Formula & Symmetry & Case & Method & Remark & Result \\
\hline
ZrCuSn2 & P4/nmm & - & PBEsol + SOC & - & resistivity at 300 K 30.0 μΩ cm \\
Rb₂MnU₃O₁₁ & R3̄c, no. 167 & 600 K & r2SCAN+U & - & lattice thermal conductivity within one 100 nm grain (a) 1.3 W/(m K); lattice thermal conductivity within one 100 nm grain (b) 1.3 W/(m K); lattice thermal conductivity within one 100 nm grain (c) 1.3 W/(m K) \\
Ru₃Al₂B₂ & Cmmm, no. 65 & - & DFT-r2SCAN & - & highest mode slope 4.3 cm-1/GPa; highest mode Gruneisen parameter 1.34; least Gruneisen parameter of modes from 50 cm-1 1.34; bulk modulus 251 GPa \\
Pb₂O₃ & P2₁/c, no. 14 & 600 K & DFT-r2SCAN & - & lattice thermal conductivity (a) 1.1 W/(m K); lattice thermal conductivity (b) 1.3 W/(m K); lattice thermal conductivity (c) 1.3 W/(m K) \\
TlBS₃ & P2₁/c, no. 14 & - & DFT-r2SCAN & - & mean on site force constant (Tl) 17 N/m; mean on site force constant (B) 257 N/m; mean on site force constant (S) 182 N/m \\
C₄H₁₃NO₆P₂Zn & P1̄, no. 2 & - & r2SCAN+rVV10 & - & highest phonon frequency 3382 cm-1; highest longitudinal phonon frequency at gamma 3382 cm-1; mean phonon frequency 1112 cm-1; Debye temperature of the mean phonon frequency 2133 K; widest phonon gap 1234 cm-1; zero point energy 206.8 meV/atom \\
CuAuTeSe₃ & P2₁/m, no. 11 & - & HSE06 + SOC & - & undoped conductivity over relaxation time (third, 300 K) 0.00088 ×10¹⁸ per Ω m s; undoped conductivity over relaxation time (third, 600 K) 0.084 ×10¹⁸ per Ω m s; undoped conductivity over relaxation time (third, 900 K) 0.47 ×10¹⁸ per Ω m s \\
6H-Ba₄Ta₂O₉ & P6₃/m, no. 176 & n-type carriers & HSE06 + SOC & - & Seebeck coefficient at 300 K (doping 1e+18 per cm³) -592 μV/K; Seebeck coefficient at 300 K (doping 1e+19 per cm³) -396 μV/K; Seebeck coefficient at 300 K (doping 1e+20 per cm³) -210 μV/K; Seebeck coefficient at 300 K (doping 1e+21 per cm³) -54 μV/K \\
Na3As-type Na₃P & - & positive charge carriers (holes) & HSE06 + SOC & - & Seebeck coefficient at 900 K (doping 1e+18 per cm³) 702 μV/K; Seebeck coefficient at 900 K (doping 1e+19 per cm³) 617 μV/K; Seebeck coefficient at 900 K (doping 1e+20 per cm³) 421 μV/K; Seebeck coefficient at 900 K (doping 1e+21 per cm³) 228 μV/K \\
Sr₄MoO₆ & C2/c, no. 15 & - & r2SCAN+U & - & energy of formation -2.84 eV per atom \\
NaDyS₂ & R3̄m, no. 166 & 600 K & DFT-r2SCAN & - & lattice thermal conductivity (a) 2.4 W/(m K); lattice thermal conductivity (b) 2.4 W/(m K); lattice thermal conductivity (c) 1.1 W/(m K) \\
Sr₅Bi₂OS & P4/mmm, no. 123 & positive charge carriers (holes) & HSE06 + SOC & - & highest power factor over relaxation time (300 K) 3.4 ×10¹⁰ W/(m K² s); highest power factor over relaxation time (600 K) 7.3 ×10¹⁰ W/(m K² s); highest power factor over relaxation time (900 K) 11 ×10¹⁰ W/(m K² s) \\
D019 Mn₃Ga & - & - & DFT-r2SCAN & - & energy of formation -0.15 eV per atom \\
Bi₂SiO₅ & C2/c, no. 15 & n-type carriers & r2SCAN + SOC & - & Seebeck coefficient at 600 K (doping 1e+18 per cm³) -679 μV/K; Seebeck coefficient at 600 K (doping 1e+19 per cm³) -481 μV/K; Seebeck coefficient at 600 K (doping 1e+20 per cm³) -285 μV/K; Seebeck coefficient at 600 K (doping 1e+21 per cm³) -99 μV/K \\
Ba₃Sc₂O₅S & P4/mmm, no. 123 & n-type carriers & r2SCAN + SOC & - & Seebeck coefficient at 300 K (doping 1e+18 per cm³) -442 μV/K; Seebeck coefficient at 300 K (doping 1e+19 per cm³) -249 μV/K; Seebeck coefficient at 300 K (doping 1e+20 per cm³) -96 μV/K; Seebeck coefficient at 300 K (doping 1e+21 per cm³) -28 μV/K \\
chalcopyrite GaAlP₂ & - & - & DFT-r2SCAN & - & largest Pockels coefficient 1.29 pm/V; largest n3r 30.8 pm/V; largest n3r over the permittivity along the field 2.96 pm/V \\
alpha-ZrNBr & - & 300 K & r2SCAN+rVV10 & - & lattice thermal conductivity within one 100 nm grain (a) 9.5 W/(m K); lattice thermal conductivity within one 100 nm grain (b) 6.9 W/(m K); lattice thermal conductivity within one 100 nm grain (c) 0.50 W/(m K) \\
Hg₂SnSe₄ & I4̄, no. 82 & - & HSE06 + SOC & - & undoped Seebeck coefficient with scattering by density of states (600 K) -770 μV/K; undoped Seebeck coefficient with scattering by density of states (900 K) -511 μV/K \\
HfS2 & P21/m & at 300 K & DFT-r2SCAN & - & median free path (heat carriers) 60 nm; median speed (heat carriers) 2.4 km/s; median lifetime (heat carriers) 22 ps \\
Sr₂YAgSe₄ & P2/m, no. 10 & - & r2SCAN+rVV10 & - & rms displacement at 298 K (Ag, a) 0.324 Å; rms displacement at 298 K (Ag, b) 0.216 Å; rms displacement at 298 K (Ag, c) 0.244 Å; rms displacement at 298 K (Sr, a) 0.110 Å; rms displacement at 298 K (Sr, b) 0.096 Å; rms displacement at 298 K (Sr, c) 0.102 Å \\
anhydrite (CaSO4) & Cmcm & - & DFT-r2SCAN & - & mean on site force constant (Ca) 116 N/m; mean on site force constant (S) 1266 N/m; mean on site force constant (O) 368 N/m \\
grossite CaAl₄O₇ & - & - & DFT-r2SCAN & - & electron Frohlich coupling 2.56; electron polaron binding 169 meV; electron polaron mass 0.73 m_e; hole Frohlich coupling 6.85; mean longitudinal polar phonon 64 meV \\
YCo₂Si₂ & I4/mmm, no. 139 & - & DFT-r2SCAN & - & highest mode slope 5.8 cm-1/GPa; highest mode Gruneisen parameter 2.21; least Gruneisen parameter of modes from 50 cm-1 1.13; bulk modulus 156 GPa \\
Cu₂SO₄ & Fddd, no. 70 & - & DFT-HSE06 & - & electronic permittivity 3.32; refractive index 1.82; birefringence 0.105; reflectance below the gap 0.085; electronic polarisability 8.85 Å³ per formula unit \\
RhSeF & P3m1, no. 156 & 600 K & r2SCAN+rVV10 & - & frequency below which heat is carried (50%) 79 cm-1; frequency below which heat is carried (90%) 134 cm-1 \\
NbSe₂Cl₂ & P1̄, no. 2 & positive charge carriers (holes) & r2SCAN + SOC & The undoped crystal's own electrons and holes change the coefficient by 10 μV/K or more up to 10¹⁸ per cm³ at 900 K, and the second set's often at heavier doping and lower temperature too. Those values hang on the gap, and on giving electrons and holes the same relaxation time. r2SCAN usually makes a gap too narrow. HSE06 gives these bands a gap of 1.87 eV & highest power factor over relaxation time (300 K) 10 ×10¹⁰ W/(m K² s); highest power factor over relaxation time (600 K) 15 ×10¹⁰ W/(m K² s); highest power factor over relaxation time (900 K) 14 ×10¹⁰ W/(m K² s) \\
Bi₂TeS₂ & R3m, no. 160 & - & r2SCAN and r2SCAN+rVV10 & - & electronic permittivity 15.0; ionic permittivity 47.3; refractive index 3.87; birefringence 0.939; reflectance below the gap 0.347; electronic polarisability 28.3 Å³ per formula unit \\
TcP₃ & Pnma, no. 62 & positive charge carriers (holes) & r2SCAN + SOC & The undoped crystal's own electrons and holes change the coefficient by 10 μV/K or more up to 10¹⁹ per cm³ at 600 K and up to 10²⁰ at 900 K, and the second set's often at heavier doping and lower temperature too. Those values, of which some even have their sign reversed, hang on the gap, and on giving electrons and holes the same relaxation time. r2SCAN usually makes a gap too narrow. HSE06 gives these bands a gap of 0.90 eV & Seebeck coefficient at 300 K (doping 1e+18 per cm³) 521 μV/K; Seebeck coefficient at 300 K (doping 1e+19 per cm³) 330 μV/K; Seebeck coefficient at 300 K (doping 1e+20 per cm³) 169 μV/K; Seebeck coefficient at 300 K (doping 1e+21 per cm³) 56 μV/K \\
RbPrSe2 & R-3m & - & r2SCAN+rVV10 & - & highest phonon frequency 198 cm-1; highest longitudinal phonon frequency at gamma 198 cm-1; mean phonon frequency 109 cm-1; Debye temperature of the mean phonon frequency 209 K; widest phonon gap 0 cm-1; zero point energy 20.3 meV/atom \\
LaPdSbO₆ & P312, no. 149 & n-type carriers & HSE06 + SOC & - & Seebeck coefficient at 900 K (doping 1e+18 per cm³) -805 μV/K; Seebeck coefficient at 900 K (doping 1e+19 per cm³) -607 μV/K; Seebeck coefficient at 900 K (doping 1e+20 per cm³) -409 μV/K; Seebeck coefficient at 900 K (doping 1e+21 per cm³) -214 μV/K \\
GaAl(BO3)2 & R-3 & electrons & r2SCAN + SOC & - & highest power factor over relaxation time (300 K) 7.0 ×10¹⁰ W/(m K² s); highest power factor over relaxation time (600 K) 18 ×10¹⁰ W/(m K² s); highest power factor over relaxation time (900 K) 28 ×10¹⁰ W/(m K² s) \\
YCuSnS₃ & Ama2, no. 40 & - & DFT-r2SCAN & - & largest shear thickness coupling k2 3.9 %; largest clamped film e31f 0.22 C/m²; largest harvesting figure 0.32 GPa \\